First-principles data

Task: estimate the r²SCAN+rVV10 with HSE06 band edges result for R3m GeTe(11-20) with a Fm-3m CdF2(110) overlayer, coincidence cell 2.
Answer: valence band offset Ev(CdF2) − Ev(GeTe) -5.23 eV and conduction band offset Ec(CdF2) − Ec(GeTe) -0.712 eV

Q: What does r²SCAN+rVV10 give for Im-3m Li(110) on a P4/mbm V3B2(100) substrate?
A: The separation work is 2.38 J/m², the shortest interfacial contact distance is 2.29 Å and the ΔΦ (Li relative to V3B2) is -1.43 eV.

Q: What does r²SCAN+rVV10 give for GaSe on phosphorene?
A: The interlayer adhesion energy is 15.8 meV Å⁻², the interface spacing is 3.50 Å and the interfacial dipole step ΔV is -0.0962 eV.

Task: estimate the r²SCAN+rVV10 result for Fm-3m Mg2Si(110) on a Fm-3m NaI(110) substrate, coincidence cell 2.
Answer: separation work 0.390 J/m², shortest interfacial contact distance 2.85 Å and interface dipole barrier 0.920 eV